First-principles data

1. YNp3H8 (Pm-3m): DFT-PBEsol density 9.754 g/cc, average distance from each atom to its closest neighbor 2.224 Å, a-axis length 5.162 Å, average bond length from Np to its 8 closest atoms 2.241 Å, average bond length from Y to its 8 closest atoms 2.218 Å
2. trigonal TiCo2P2 (P-3m1, trigonal), point defect Fe_Co, 16.7% Fe-doped: PBEsol+DMFT largest persistent d-electron local moment in the paramagnet 0.297 Bohr magnetons, largest instantaneous d-shell magnetic moment 1.700 Bohr magnetons